A Ga atom (bonded to 4 O; 3.25 Å from the defect) at interstitial H (charge -1; as a hydroxyl; nearest metals Ga at 2.4 Å, Zn at 2.6 Å, In at 2.6 Å, Ga at 3.0 Å and Ga at 3.1 Å) in a-InGaZnO$_4$ at a low density of 4.75 g/cm³ was studied in r²SCAN (remark: such values missed their lab check; a learned potential made the glass; metals trap two of the electrons, and in HSE06 such forms are almost never as stable as charge +1; includes a lasting rearrangement of the glass), where its ⁷¹Ga quadrupolar coupling constant C_Q equals 28.3 MHz and its quadrupolar asymmetry parameter η$_Q$ equals 0.75.